DFT results

HSE06 gives an AlSiP3(100) slab (space group Pnma, #62) (film thickness 5.9 Å) (remark: doubtful: the cells may differ in a second way, such as a distortion that only some of them made, so their differences needn't come from the stated change) an electron affinity of 3.85 eV.

HSEsol gives an YTaN2O(110) slab (space group Pmc21, #26) (film thickness 12.5 Å) an electron affinity of 3.09 eV.